First-principles data

Task: estimate the ωB97M-V/SMD//B3LYP-D4 result for F⁻-induced Si–C bond scission in the SiCN model cluster Si(NH<sub>2</sub>)<sub>3</sub>-CH<sub>2</sub>SiH<sub>3</sub> in water (3 additional explicit H₂O, etchant at 1 mol L⁻¹, associative reaction path) (remark: this method missed its lab check; the change with temperature is unreliable).
Answer: Gibbs energy barrier at 80 °C (largest rise from the reactants or any minimum reached first) 155.8 kJ/mol and log10 of the Eyring rate per bond in s⁻¹ (80 °C, 1 mol/L of etchant) -10.2

Q: What does r²SCAN give for a Zn atom (bonded to 4 O; to 5 O without the defect; 3.84 Å from the defect) at an O vacancy (charge 0; the missing O was bonded to 1 In and 2 Ga; nearest metals Ga at 1.6 Å, Ga at 1.6 Å, In at 2.7 Å, Ga at 3.2 Å and Zn at 3.3 Å) in amorphous mixed oxide of indium, gallium and zinc in the atomic proportions 2:1:2 (remark: such values missed their lab check; a learned potential made the glass)?
A: The quadrupole coupling C_Q of ⁶⁷Zn is 15.3 MHz and the field-gradient asymmetry η is 0.58.

Q: What does optB88-vdW//rev-vdW-DF2 give for bond cleavage in CH<sub>3</sub>CH* yielding CH<sub>3</sub>* and CH* on a hexagonal MoSi<sub>2</sub>(10-11) surface terminated by Si atoms (remark: not checked against measurements)?
A: The reaction energy (each species adsorbed separately) is 0.02 eV.

Q: What does B2GP-PLYP-D3(BJ)//ωB97X-D3(BJ) give for the gas-phase ion-pair formation e⁻ + In(vinyl)2 → In(vinyl)⁺ + C2H3⁻ + e⁻ (remark: not checked against measurements)?
A: The thermochemical threshold energy at 0 K is 8.23 eV.

Task: estimate the r²SCAN-D4//ωB97X-D3(BJ) result for the gas-phase dissociative ionization e⁻ + GeEt2Cl2 → GeEtCl2 + C2H5⁺ + 2 e⁻ (remark: not checked against measurements).
Answer: thermochemical threshold energy at 0 K 11.18 eV

Q: What does HSE06-D3(BJ)//r²SCAN+rVV10 give for the reaction Si2H6(g) + H* → Si2H5* + H2(g) (exchange with a surface group; the molecule's Si atom gives one of its own H atoms to the leaving group, and takes the surface's) at a surface Si atom on H-covered Si(111) (1.15 nm² cell) (remark: its k-points omit Γ, so the gap may be too wide)?
A: The lowest unoccupied level of the slab (after the step, with any gaseous product gone, relative to vacuum) is -3.56 eV.

Task: estimate the r²SCAN result for Hf<sub>0.5</sub>Zr<sub>0.5</sub>O<sub>2</sub> (Pca2₁) doped with Ti at 6.25% of the cation sublattice ((001) epitaxial film, biaxial strain of -2%, alloy modelled by one Hf<sub>15</sub>Zr<sub>15</sub>Ti<sub>2</sub>O<sub>64</sub> SQS, spatially uniform switching by oxygen transit through the metal planes, via Pbcm) (remark: the same calculation in r2SCAN+rVV10 missed its lab check; real films switch at far lower fields).
Answer: intrinsic coercive field from the path's steepest slope (forward) 16.3 MV/cm and intrinsic coercive field from the path's steepest slope (backward) 16.2 MV/cm

Q: What does GGA-PBEsol give for the band of the bend of CH bonded to two C (the 3rd highest in wavenumber of 6 such; 2 modes per cell) at the reacting site after the step O-H* + SiPh(OMe)3 → O-SiPh(OMe)2* + MeOH on a-SiO<sub>2</sub> with 4.1 surface OH sites per nm² (in-plane cell area of 1.5 nm²) (remark: not checked against measurements; one small patch, and a learned potential made the glass; the product may have lower forms; rough, from few k-points)?
A: The infrared intensity (per cell, summed over both in-plane directions) is 66 km/mol.

Task: estimate the optB88-vdW//rev-vdW-DF2 result for the reaction Ir(CH2CHCH2)3(g) + 21/2 O2(g) → Ir(s) + 9 CO2(g) + 9/2 H2(g) + 3 H2O(g) (remark: this method missed its lab check, putting depositions too far uphill).
Answer: electronic reaction energy -43.92 eV, reaction free energy with each gas at 1 bar (200 °C) -47.14 eV, reaction free energy with each gas at 1 bar (300 °C) -47.70 eV and reaction free energy with each gas at 1 bar (400 °C) -48.28 eV

Task: estimate the r²SCAN (VASP) result for substitutional Sb on the Ga sublattice at an anti-phase boundary on (110) in gallium monophosphide [No. 216] (after in-plane sliding from the ideal configuration, defect charge 0, with respect to the same defect in the bulk) (remark: not checked against measurements; the reference site may not be converged).
Answer: site energy (0.9 Å from the fault's middle, beside 3 P and 1 Ga) -0.731 eV, site energy (2.9 Å from the fault's middle, beside 4 P) -0.488 eV, site energy (4.9 Å from the fault's middle, beside 4 P) -0.025 eV and site energy (6.8 Å from the fault's middle, beside 4 P) -0.224 eV

Q: What does ωB97M-V//ωB97X-D3(BJ) give for the gas-phase dissociation SiPhCl3⁺ → SiPhCl2 + Cl⁺ (remark: not checked against measurements)?
A: The dissociation energy at 0 K is 8.55 eV.

Q: What does rev-vdW-DF2//r²SCAN+rVV10 give for the reaction [C4H9S]* + HfCp2Me2 → Me* + [C4H9S]Hf(C5H5)2Me (HfCp2Me2 = bis(cyclopentadienyl)dimethylhafnium) at a full inhibitor layer of butanethiol (bound by BuSH + OH* → C4H9S* + H2O; 3.3 per nm²) on a-HfO<sub>2</sub> slab with 6.7 surface OH per nm² (A = 1.19 nm² per cell) (remark: not checked against measurements; an unconfirmed saddle; one patch of a glass that a learned potential made)?
A: The transition-state energy (relative to the separated reactants) is 0.62 eV and the activation barrier (from the adsorbed state) is 1.23 eV.

Task: estimate the PBE0-D3(BJ) result for the gas-phase reaction Pt(triaz)2 → Pt(triaz) + triaz (triaz: 1,3-diisopropyltriazenido).
Answer: Pt-N distance to the leaving ligand in the reactant 2.026 Å, total Wiberg-Mayer bond order to the leaving ligand 1.00, Bader charge on the leaving ligand in the reactant -0.39 e and electronic dissociation energy to unrelaxed fragments 503 kJ/mol

Q: What does r²SCAN+rVV10//rev-vdW-DF2 give for BCl3 adsorbed on Mo(111) (remark: the same calculation in rev-vdW-DF2 missed its lab check on binding energies)?
A: The harmonic free energy of adsorption at 10 Pa (200 °C) is -1.69 eV, the harmonic free energy of adsorption at 10 Pa (300 °C) is -1.44 eV and the harmonic free energy of adsorption at 10 Pa (400 °C) is -1.21 eV.

Task: estimate the DD-PBE0 result for O at an interstitial site in amorphous In-Ga-Zn oxide (In:Ga:Zn = 1:3:6 at. ratio) (at a site where it rests at charge 0 as a peroxide ion, with O bonded to Ga at 1.93 Å, Ga at 1.95 Å, and O bonded to Zn at 1.97 Å, Zn at 2.05 Å) (remark: a learned potential made the glass; not checked against measurements, and a related check on crystals missed; a single hole may be bound too weakly; one site in one model; includes a lasting rearrangement of the glass).
Answer: transition level below conduction band (0/-1) 1.59 eV, transition level below conduction band (-1/-2) 1.77 eV, transition level above valence band (0/-1) 2.35 eV and transition level above valence band (-1/-2) 2.17 eV

Task: estimate the r²SCAN result for an O atom (bonded to 2 In and 1 Ga; 3.87 Å from the defect) at an O vacancy (charge +2; the missing O was bonded to 2 In and 2 Zn; nearest metals In at 2.4 Å, Zn at 2.4 Å, Zn at 2.5 Å, In at 2.7 Å and Ga at 3.4 Å) in amorphous InGaZnO<sub>4</sub> with a low mass density of 5.24 g cm⁻³ (remark: not checked against measurements; a learned potential made the glass; without the cell's charged background, about 0.2 eV higher per unit of positive charge; with the core hole its sign may differ).
Answer: initial-state O 1s binding-energy shift (relative to its element's mean in the defect-free film) 0.55 eV and initial-state O 1s binding-energy shift (relative to the same atom without the defect) 0.09 eV

Task: estimate the transition-state theory on r²SCAN+rVV10 result for MoCl5 adsorbed on a full inhibitor layer of aniline (bound by aniline → C6H6N* + ½ H2; 1.9 per nm²) on bare (0001) face of ruthenium (A = 1.57 nm² per cell) (remark: not checked against measurements; the inhibitors move aside, over an unknown barrier; with estimated vibrations).
Answer: Arrhenius activation energy of molecular desorption (400 °C) 4.25 eV, log10 of the prefactor of molecular desorption in s⁻¹ (400 °C) 18.6, log10 of the rate constant of molecular desorption in s⁻¹ (250 °C) -22.4, log10 of the rate constant of molecular desorption in s⁻¹ (400 °C) -13.2 and log10 of the rate constant of molecular desorption in s⁻¹ (550 °C) -7.4

Task: estimate the r²SCAN + SOC result for the K-Sn compound KSn<sub>2</sub> [No. 194] (r2SCAN-relaxed structure).
Answer: mean Fermi velocity 8.51 ×10⁵ m/s

Task: estimate the r²SCAN result for an O atom (neighbours Ga at 1.86 Å (which has 5 O), Zn at 2.00 Å (5 O), In at 2.20 Å (6 O), Zn at 2.40 Å (4 O); 2.91 Å from the defect) at interstitial H (charge -1; as H on metal; nearest metals Zn at 1.6 Å, Ga at 2.2 Å, Zn at 2.7 Å, Ga at 2.9 Å and In at 3.0 Å) in amorphous mixed oxide of indium, gallium and zinc in the atomic proportions 1:3:2 (remark: such values missed their lab check; a learned potential made the glass; usually not the lowest form at this charge).
Answer: quadrupole coupling C_Q of ¹⁷O 3.83 MHz and field-gradient asymmetry η 0.47

Q: What does transition-state theory with Eckart tunneling on r²SCAN-D4//ωB97X-D3(BJ) give for the gas-phase reaction MoOCl4 + Si(OCH3)(OSiH3)3 → MoO(CH3O)Cl3 + SiCl(OSiH3)3 (second reactant: a molecular model of a methoxy group; surface modeled: silica) (remark: not checked against measurements)?
A: The log10 of the rate constant in cm³ molecule⁻¹ s⁻¹ (100 °C, high-pressure limit) is -25.0, the log10 of the rate constant in cm³ molecule⁻¹ s⁻¹ (200 °C, high-pressure limit) is -23.4, the log10 of the rate constant in cm³ molecule⁻¹ s⁻¹ (300 °C, high-pressure limit) is -22.2 and the log10 of the rate constant in cm³ molecule⁻¹ s⁻¹ (400 °C, high-pressure limit) is -21.4.

Q: What does ωB97M-V//ωB97X-D3(BJ) give for gaseous benzotriazole?
A: The vertical ionization energy is 9.02 eV and the adiabatic ionization energy is 8.77 eV.

Task: estimate the r²SCAN+rVV10 result for the reaction Si-C + NH3 → Si-NH2 + H-C of one molecule with one Si-C bond in amorphous SiBCN network in which 8% of the atoms are hydrogen (simulation cell Si<sub>28</sub>B<sub>24</sub>N<sub>54</sub>C<sub>8</sub>H<sub>10</sub>) (for one 1.93 Å Si–C bond selected for low transition-state energy, attacked Si coordinated by 3 N and 1 C, leaving C by 2 B and 2 Si, at 95°, 112° and 129° to the breaking bond) (remark: this method missed its lab check on reaction energies; the glass is a bond-switching model; this glass's gap and easiest reactions may be those of defects).
Answer: reaction energy (from the free gas and the empty glass, negative if favourable) -0.58 eV

Task: estimate the rev-vdW-DF2 result for Os-for-W substitution in a freestanding 2H-phase WS<sub>2</sub> monolayer (remark: such values missed their lab check).
Answer: transition level above valence band (+2/+1) -0.13 eV, transition level below conduction band (+2/+1) 1.99 eV, transition level relative to the vacuum level (+2/+1) -6.06 eV, transition level above valence band (+1/0) 0.66 eV, transition level below conduction band (+1/0) 1.20 eV and transition level relative to the vacuum level (+1/0) -5.27 eV

Task: estimate the harmonic transition-state theory on r²SCAN+rVV10//rev-vdW-DF2 result for the reaction Ti(N(CH3)2)3(Cp)* + H* → Ti(N(CH3)2)2(Cp)* + HN(CH3)2* on Si-terminated C49-TiSi2(021) (axes a < c < b) (remark: the same calculation in rev-vdW-DF2 missed its lab check on barriers; the saddle is only one stage's, and another may be higher; DFT didn't follow the whole path).
Answer: log10 of the forward rate constant in s⁻¹ (200 °C, per site at unit coverages) -1.4, log10 of the forward rate constant in s⁻¹ (300 °C, per site at unit coverages) 1.0, log10 of the forward rate constant in s⁻¹ (400 °C, per site at unit coverages) 2.8 and log10 of the backward rate constant in s⁻¹ (300 °C, per site at unit coverages) -6.9

Task: estimate the PBEsol (partly with r²SCAN force constants) + T-matrix and Boltzmann transport result for the Mo<sub>i</sub> defect in aluminium nitride (1e20 neutral defects per cm³ at 300 K, in the relaxation time approximation) (remark: the same calculation in r2SCAN missed its lab check; from a small supercell, whose images affect the defect strongly).
Answer: phonon frequency (below which 50% of the heat is carried) 3.1 THz and phonon mean free path (below which 50% of the heat is carried) 270 nm

Task: estimate the a collision-limit estimate on ωB97M(2)//PBE0-D3(BJ) result for the gas-phase reaction AlMe2Cl(NH2Me) → AlMe2Cl + MeNH2 (remark: not checked against measurements).
Answer: log10 of an upper bound on the high-pressure rate constant in s⁻¹ (200 °C) 4.3, log10 of an upper bound on the high-pressure rate constant in s⁻¹ (300 °C) 6.7 and log10 of an upper bound on the high-pressure rate constant in s⁻¹ (400 °C) 8.4

Task: estimate the r²SCAN result for TiN [Fm-3m] (in tension along [221], other stresses relaxed) (remark: past the first instability in r2SCAN).
Answer: volume change (at 30% tensile strain) 18.4 %, volume change (at 32.5% tensile strain) 20.3 %, volume change (at 35% tensile strain) 22.4 % and volume change (at 37.5% tensile strain) 24.5 %

Task: estimate the scalar-relativistic r²SCAN result for the manganese–selenium neutral-atom pair in isolation (state: lowest found, energy reference: free atoms) (remark: not checked against measurements).
Answer: interaction energy (2 Å apart) -2.995 eV

Q: What does HSE give for polar orthorhombic (Pca21) ZrO<sub>2</sub> with Bi on 12.5% of the cation sites and compensating vacancies on 3.12% of the O sites (σ = 0, Zr<sub>28</sub>Bi<sub>4</sub>O<sub>62</sub> SQS (one configuration), monodomain, direction 1 = longest axis, direction 3 = +P defined from the fluorite structure) (remark: not checked against measurements)?
A: The elastic constant C44 is 75 GPa, the elastic constant C55 is 45 GPa and the elastic constant C66 is 88 GPa.

Task: estimate the vdW-DF2 result for trisilylamine adsorbed on bare Co(0001) (coverage 1.19 per nm², intact) (remark: at best metastable, as a reacted form is lower in r2SCAN+rVV10).
Answer: shortest bond from adsorbate Si to surface Co 2.38 Å

Q: What does LAK + Boltzmann transport with a constant mean free path give for ψ-Au<sub>3</sub>In<sub>2</sub> (r2SCAN-relaxed structure) (remark: the same calculation in r2SCAN missed its lab check; the lattice has imaginary phonons at 295 K in one or more functionals)?
A: The apparent carrier density from the size of the mean Hall coefficient at 295 K is 9.17 ×10²² cm⁻³ and the Hall mobility at 295 K per nm of mean free path is 0.498 cm²/(V s).

Task: estimate the r²SCAN result for tetragonal (P42/nmc) Hf0.5Zr0.5O2 with Sc on 6.25% of the cation sites and compensating vacancies on 1.56% of the O sites (clamped to the polar phase's (111) plane at -3% biaxial strain, in its own lowest orientation, one quasi-random Hf15Zr15Sc2O63 cell) (remark: not checked against measurements; the tetragonal cell is distorted, and is tetragonal only on average).
Answer: shortest edge of the pseudocubic cell 5.125 Å, middle edge of the pseudocubic cell 5.132 Å and longest edge of the pseudocubic cell 5.273 Å